DFT results

| Compound | Symmetry | System | Theory | Remark | Result |
|---|---|---|---|---|---|
| ZnInGaO4 | R3m | vacancy on O's site, ordered model, (3 Ga + 1 Zn)-coordinated O site, neutral, averaged over directions | r²SCAN + T-matrix and Boltzmann transport | this method missed its lab check; the real, disordered material conducts heat much less well; a lower structure may have been missed; this charge state may not be the stable one | phononic thermal conductivity at room temperature with 1 × 10¹⁷ defects per cubic centimeter 24.8 W/m·K; κ_L at room temperature with 1 × 10¹⁸ defects/cm³ 24.7 W/m·K; lattice thermal conductivity at room temperature for a defect concentration of 1 × 10¹⁹ cm⁻³ 24.2 W/m·K; lattice thermal conductivity at room temperature for a defect concentration of 1 × 10²⁰ cm⁻³ 21.2 W/m·K; phonon heat conductivity for 1 × 10²¹ defects per cubic centimeter at room temperature 13.5 W/m·K |
| gaseous Mg(NHMe)2⁺ | - | doublet, cation of: bis(methylamido)magnesium | ωB97X-D3(BJ) | - | shortest central atom–ligand distance d(Mg–N) 1.849 Å; center-to-ligand d_max(Mg–N) 2.069 Å; N-Mg-N bond angle 176 degrees |
| clean, distorted cubic TaN(100) surface | - | F atom (bonded to Ta of the surface; F-surface Ta 1.88 Å) of reacted hexafluorobutadiene (split into C4F2 (on N and Ta) and 4 × F (on Ta)), coverage 0.65 per nm² | RPBE ΔSCF on r²SCAN+rVV10 geometries | not checked against measurements; the thin slab distorts; the surface is metastable, as it has a lower form; the slab is probably too thin, so it may be 0.4 eV off; other products may be lower | ΔE_B(F 1s) vs. C4F6(g) (F bound to C, 1.31 Å from its heavy neighbor) after adding the work function Φ of the adsorbate-free surface -6.77 eV |
| loss of one O atom from adsorbed CO2 to the Al/Ir-terminated IrAl(110) surface, leaving CO* and O* | - | - | rev-vdW-DF2 | not checked against measurements | reaction energy at infinite separation of the adsorbed species -1.29 eV |
| gas-phase dissociative electron attachment e⁻ + InMe2(tBu) → InMe(tBu) + CH3⁻ | - | - | B2GP-PLYP-D3(BJ)//ωB97X-D3(BJ) | not checked against measurements | thermodynamic threshold energy at 0 K 2.60 eV |
| the gas-phase dissociative ionization e⁻ + SiF(NH3) → Si(NH3)⁺ + F + 2 e⁻ | - | - | PBE0-D3(BJ)//ωB97X-D3(BJ) | not checked against measurements | thermodynamic threshold energy at 0 K 12.25 eV |
| AlN(0001) with 3/4 ML NH2 and 1/4 ML NH3 on the top-layer Al atoms | - | reaction N-H* + MoO2Cl2 → N-MoOCl2(OH)*, 1.00 nm² cell | rev-vdW-DF2//r²SCAN+rVV10 | not checked against measurements; other bonds change too; the polar slab has an unscreened field | energy change from isolated reactants to adsorbed products, surface annealed -0.82 eV |
| gas-phase reaction Ta(NtBu)(NEtMe)3 → Ta(NtBu)(NEtMe)2 + NEtMe | - | - | a collision-limit estimate on r²SCAN-D4//PBE0-D3(BJ) | not checked against measurements | log10 k_∞ (s⁻¹), upper bound, 200 °C -18.1; log10 k_∞ (s⁻¹), upper bound, 300 °C -11.3; log10 k_∞ (s⁻¹), upper bound, 400 °C -6.5 |
| 4H-SiC | - | Ti_Si-H_i pair, 4H polytype, charge +1, Cs symmetry, local vibrational mode: the 2nd highest of 2, in a phonon gap | DFT (r2SCAN) | - | squared amplitude of the normalized mass-weighted eigenvector on a C atom 1.08 Å from the defect H 0.35; mode kinetic energy fraction on the defect H 0.22; fractional contribution to the mode kinetic energy from a Si atom in the neighbourhood of the defect 0.07; angle between the c axis and the displacement of the defect H atom 68 degrees |
| Cu adatom on free-standing 1H-phase MoS2 monolayer with three missing S columns about a single ring | - | at the transition state for passing through | r²SCAN+rVV10 | - | magnitude of z relative to the sheet midplane 0.00 Å; Q_B(Cu) -0.46 e; site-projected moment of Cu (Hirshfeld scheme) 0.06 Bohr magnetons; total magnetic moment 1 Bohr magnetons; minimum Cu–Mo distance 2.25 Å; structural deformation energy of the sheet 1.20 eV |
| reaction Ru(tmm)(CO)3* → Ru(tmm)(CO)2* + CO* on Ru(0001) precovered with 7.5 H per nm² | - | 1.59 nm² cell, tmm: trimethylenemethane | RPBE//rev-vdW-DF2 | an adsorbed state may be short-lived; no saddle, as the path falls straight to the products | top of the proposed energy profile, referenced to the adsorbed reactant 0.03 eV |
| amorphous SiO2 with 4.1 OH/nm² | - | TiI4 adsorbed, 1.45 nm² cell | transition-state theory on ωB97M-V//r²SCAN+rVV10 | not checked against measurements; one patch of a glass that a learned potential made; the slab has a lower form | Arrhenius activation energy for molecular desorption (250 °C) 0.82 eV; log10(k_des/s⁻¹) for molecular desorption at 150 °C 8.5; log10(k_des/s⁻¹) for molecular desorption at 250 °C 10.4; log10(k_des/s⁻¹) for molecular desorption at 350 °C 11.7; log10(k_des/s⁻¹) for molecular desorption at 450 °C 12.5 |
| TaLiO3 | R3c | LiNbO3-type structure, in shear on (0001) along [1-100], other stresses relaxed | DFT (r2SCAN) | - | normal strain ε_n across the shear plane at γ = 1.4% 0.0 %; normal strain ε_n across the shear plane at γ = 3.5% 0.1 %; normal strain ε_n across the shear plane at γ = 7% 0.4 %; normal strain ε_n across the shear plane at γ = 10.5% 0.8 %; normal strain ε_n across the shear plane at γ = 12.2% 1.2 %; normal strain ε_n across the shear plane at γ = 14% 1.6 % |
| rupture of the Si–N linkage upon OH⁻ attack on Si(OH)3–NH2 (a molecular model of silicon nitride) in aqueous media | - | 1 further explicit water, etchant at 1 mol/L, associative path | ωB97M-V/SMD//B3LYP-D4 | this method missed its lab check; with so few waters the separated reactants lie too high, so the etchant seems too reactive | ΔG of the reactant complex vs. separated reactants (25 °C) -18.6 kJ mol⁻¹; G(TS1) − G(separated reactants) for Si–O bond formation with H transfer at 25 °C 28.1 kJ mol⁻¹; relative Gibbs energy of intermediate 1 (adduct, 25 °C, separated reactants = 0) -4.1 kJ mol⁻¹; relative Gibbs energy of TS2 (hydrogen transfer, 25 °C, separated reactants as zero) 11.0 kJ mol⁻¹; second-intermediate free energy referenced to the free reactants (adduct, 25 °C) -6.0 kJ mol⁻¹; free energy of adduct intermediate IM3 with respect to the isolated reactants at 25 °C -10.8 kJ mol⁻¹ |
| Zn and Si co-doped wurtzite AlN (8.33% and 8.33% of cation sites, respectively) | - | (0001) film at -3% biaxial strain, one quasi-random Al40Zn4Si4N48 cell, uniform polarization reversal through the layered hexagonal structure | DFT (LDA) | not checked against measurements | ferroelectric switching barrier 672.0 meV per formula unit; energy of the polarization-reversed state with respect to the starting state, for a fixed dopant arrangement 0.7 meV per formula unit; P_sp (half the switching charge along c) 153.2 μC/cm² |
| ordered In0.125Al0.875N | Cm | Na_i, an ordered alloy | DFT (r2SCAN) | - | sodium Bader net charge at a total defect charge of +1 0.78 e |
| reactant complex of the gas-phase insertion Pt(CH3)2(cod) + SiCl2 → Pt(SiCl2CH3)(CH3)(cod) | - | singlet; cod: 1,5-cyclooctadiene | ωB97M-V//ωB97X-D3(BJ) | not checked against measurements | enthalpy relative to the separated reactants at 298 K -55.1 kJ mol⁻¹ |
| amorphous In-Zn-O with In:Zn = 1:1 | - | Zn atom (neighbours O at 1.95, 2.00, 2.01 and 2.05 Å; nearest metal In at 3.00 Å), defect-free, quenched sample 2 | LAK ΔSCF on r²SCAN geometries | not checked against measurements; a learned potential made the glass | ΔBE(Zn 2p) relative to the Zn mean in the defect-free film 0.33 eV |
| a Si dangling bond (backed by three O) with added H near the interface of SiO2 on Si(001) | - | 3.1 Å into the amorphous SiO2 from interface 1 | hybrid DFT (HSE06) | one site in one model; a lower structure may be missing; this method missed its lab check | E(products) − E(reactants) for passivation by atom exchange with molecular H2, with ε_F at silicon midgap -2.02 eV |
| the gas-phase dissociative electron attachment e⁻ + WFCl2 → WFCl⁻ + Cl | - | - | B2GP-PLYP-D3(BJ)//ωB97X-D3(BJ) | not checked against measurements; a ground state's spin is unsure | thermodynamic threshold energy at 0 K 2.65 eV |
| amorphous In-Ga-O with In:Ga = 1:1 | - | O atom (bonded to 1 In and 2 Ga; 3.42 Å from the defect) at an O vacancy (charge 0; the missing O was bonded to 4 In; nearest metals In at 1.7 Å, In at 2.1 Å, In at 2.5 Å, In at 2.6 Å and Ga at 3.8 Å) | HSE06 on r²SCAN geometries | such values missed their lab check; a learned potential made the glass; includes a lasting rearrangement of the glass | ¹⁷O quadrupole coupling constant (C_Q) 5.11 MHz |
| the reaction NH3* + F* → NH2* + HF* on Al/Co-terminated CoAl(110) | - | - | rev-vdW-DF2 | - | r(N···H) of the scissile bond in the transition structure 1.58 Å; TS H···F distance (bond formation) 1.05 Å; magnitude of the imaginary vibrational wavenumber at the saddle point, slab kept rigid 251 cm⁻¹; transition-state net Bader charge of the adsorbate -0.80 e; ΔZPE‡ (forward) -0.12 eV |
| a-In–Ga–Zn–O with cation ratio In:Ga:Zn = 2:2:1 | - | O atom (bonded to 3 In and 1 Ga; 3.98 Å from the defect) at interstitial H (charge -1; as a hydroxyl; nearest metals Ga at 2.3 Å, In at 2.6 Å, In at 2.7 Å, Ga at 2.7 Å and In at 2.9 Å) | HSE06 on r²SCAN geometries | such values missed their lab check; a learned potential made the glass; the structure isn't a minimum in HSE06; metals trap two of the electrons, and in HSE06 such forms are almost never as stable as charge +1 | ¹⁷O quadrupole coupling constant (C_Q) 3.22 MHz |
| reaction SiN* → N* + Si* on Ru/Si-terminated CsCl-type RuSi(110) | - | - | harmonic transition-state theory on rev-vdW-DF2 | this method missed its lab check on barriers; the saddle has no imaginary mode on a rigid slab | log10 of the forward rate coefficient in s⁻¹ at 200 °C 0.1; log10 of the forward rate coefficient in s⁻¹ at 300 °C 2.3; log10 of the forward rate coefficient in s⁻¹ at 400 °C 3.9; 300 °C reverse rate constant per site at unit coverages, log10(k/s⁻¹) 8.2 |
| Rh2KAs2 | I4/mmm | r2SCAN structure | r²SCAN + spin-orbit coupling | - | specific Sharvin conductance, (001) plane 0.0995 ×10¹⁵ S/m²; specific Sharvin conductance, (100) plane 0.374 ×10¹⁵ S/m²; specific Sharvin conductance, (110) plane 0.362 ×10¹⁵ S/m²; specific Sharvin conductance, (101) plane 0.360 ×10¹⁵ S/m²; specific Sharvin conductance, (111) plane 0.355 ×10¹⁵ S/m² |
| gas-phase dissociative ionization e⁻ + BMe(OtBu) → BMe⁺ + OtBu + 2 e⁻ | - | - | CCSD(T)//ωB97X-D3(BJ) | not checked against measurements | thermodynamic threshold energy at 0 K 13.54 eV |
| amorphous Ga-Zn-O with Ga:Zn = 2:1 | - | O atom (bonded to 3 Ga; 2.91 Å from the defect) at an O vacancy holding one H (charge -1; as H on metal; the missing O was bonded to 2 Ga and 2 Zn; nearest metals Ga at 1.1 Å, Ga at 1.7 Å, Zn at 2.5 Å, Ga at 3.2 Å and Zn at 3.4 Å) | DFT (r2SCAN) | not checked against measurements; a learned potential made the glass; metals trap two of the electrons, and in HSE06 such forms are almost never as stable as charge +1; includes a lasting rearrangement of the glass; without the cell's charged background, about 0.2 eV higher per unit of positive charge; with the core hole its sign may differ | initial-state ΔBE(O 1s) vs. the O mean in the defect-free film -0.22 eV; initial-state O 1s core-level binding energy shift relative to the same atom in the defect-free structure 0.41 eV |
| amorphous In-Zn-O with In:Zn = 1:5 | - | O atom (bonded to 4 Zn at 1.93 to 2.01 Å), defect-free, quenched sample 1 | LAK on r²SCAN geometries | such values missed their lab check; a learned potential made the glass | ¹⁷O quadrupole coupling constant (C_Q) -1.52 MHz |
| reaction Ti(cyclo[CCHCHCHCHCH])* → Ti* + cyclo[CCHCHCHCHCH]* on Al-terminated γ-TiAl(110) | - | - | RPBE//rev-vdW-DF2 | may include the slab's own magnetism; no saddle was found on the path; the top lies below the separated reactants or products | top of the proposed energy profile, referenced to the adsorbed reactant 1.20 eV |
| CHCHC* on Si-terminated HfSi(210) (cell axes b < c < a) | - | - | rev-vdW-DF2 | this method missed its lab check | formation energy with CH4(g) and H2(g) as reference states 3.23 eV |
| rutile polymorph of TiO2 | - | (110) film strained 25% of the way to the lattice of RuO2, space group Cmm2 | DFT-PBEsol | not checked against measurements; its symmetry isn't settled | computed E_gap 1.9 eV |
| bare (-111) surface of monoclinic HfO2 | - | surface Hf atom (bonded to 6 O, and to Br of the adsorbate; 1.3 Å below the adsorbate-free surface's top heavy atom) beside reacted HBr (split into Br (on Hf) and H (on O)), coverage 0.76 per nm² | HSE06 ΔSCF on r²SCAN+rVV10 geometries | its lab check passed, but had no case like this; its calibration, in a metal, may not carry over; other products may be lower; less sure for a transition metal in a compound | Hf 4f7/2 XPS binding energy referred to the vacuum level of the surface before adsorption and calibrated to a single measured peak 21.62 eV |